Simulation summary

Calculations on Rb2Hg3Ti2S8 (P-1) (in the Rb2Hg3Sn2S8 lattice) with DFT-r2SCAN yield a calculated VBM–CBM gap of 2.07 eV. Calculations on InGaCdO4 (R3m) with HSE03 yield a calculated VBM–CBM gap of 1.99 eV. With LAK, we obtain for TiNbMo6 (P4/mmm) (under +4.5% shear between [110] and [001]) a calculated VBM–CBM gap of 0.00 eV. With DFT-HSE06, we obtain for Pb5CdSn2Te8 (Cm) a calculated VBM–CBM gap of 0.84 eV.